Simulation summary

Calculations on the isolated neutral Mg–In diatomic system (lowest-energy state found, with respect to the isolated atoms) with scalar-relativistic CCSD(T) (remark: not checked against measurements) yield a two-body interaction energy at 0.5 Å separation of 1127.2 eV, a two-body interaction energy at 0.6 Å separation of 645.8 eV, a two-body interaction energy at 0.7 Å separation of 397.6 eV, a two-body interaction energy at 0.8 Å separation of 257.6 eV, a two-body interaction energy at 0.9 Å separation of 164.7 eV and a two-body interaction energy at 1 Å separation of 103.9 eV.
Calculations on the isolated neutral C–Nb diatomic system (lowest-energy state found, with respect to the isolated atoms) with scalar-relativistic LDA (remark: not checked against measurements) yield a two-body interaction energy at 0.4 Å separation of 986.2 eV, a two-body interaction energy at 0.45 Å separation of 712.1 eV, a two-body interaction energy at 0.5 Å separation of 527.2 eV, a two-body interaction energy at 0.6 Å separation of 303.7 eV, a two-body interaction energy at 0.7 Å separation of 177.2 eV and a two-body interaction energy at 0.8 Å separation of 101.9 eV.
With scalar-relativistic LDA, we obtain for the isolated neutral O–Zn diatomic system (lowest-energy state found, with respect to the isolated atoms) (remark: not checked against measurements) a two-body interaction energy at 0.4 Å separation of 921.8 eV, a two-body interaction energy at 0.45 Å separation of 642.0 eV, a two-body interaction energy at 0.5 Å separation of 456.7 eV, a two-body interaction energy at 0.6 Å separation of 245.3 eV, a two-body interaction energy at 0.7 Å separation of 140.1 eV and a two-body interaction energy at 0.8 Å separation of 82.47 eV.
Calculations on the isolated neutral Mn–Rh diatomic system (lowest-energy state found, with respect to the isolated atoms) with scalar-relativistic PBE0 (remark: not checked against measurements) yield a two-body interaction energy at 1.2 Å separation of 37.81 eV, a two-body interaction energy at 1.3 Å separation of 22.27 eV, a two-body interaction energy at 1.4 Å separation of 13.21 eV, a two-body interaction energy at 1.5 Å separation of 7.414 eV, a two-body interaction energy at 1.6 Å separation of 3.637 eV and a two-body interaction energy at 1.8 Å separation of 0.104 eV.